When a single molybdenum atom on the TiN(111) surface capped by a full NH monolayer at the lattice sites of the next nitrogen layer is calculated with r2SCAN+rVV10 (remark: this method missed its lab check on metal adatoms; a lower site may have been missed; the adatom is metastable, as it's lower once it enters or rearranges the surface; it has partly or wholly broken a bond of the surface; an idealized termination), the adsorption energy referenced to the isolated gas-phase atom (negative if bound) is -3.762 eV.

We ran r2SCAN+rVV10 on O_1 on Ag(110) (remark: not checked against measurements) and found that its adsorption energy referenced to the isolated gas-phase atom (negative if bound) is -3.624 eV.

When a single In adatom on Au(100) is calculated with r2SCAN+rVV10 (remark: this method missed its lab check on metal adatoms), the adsorption energy referenced to the isolated gas-phase atom (negative if bound) is -3.516 eV.

When an isolated Mo adatom on Cu(111) covered with 0.25 ML of I is calculated with RPBE (remark: the same calculation in r2SCAN+rVV10 missed its lab check on metal adatoms; the adatom is metastable, as it's lower once it enters or rearranges the surface; the added element's arrangement is assumed), the adsorption energy referenced to the isolated gas-phase atom (negative if bound) is -3.323 eV.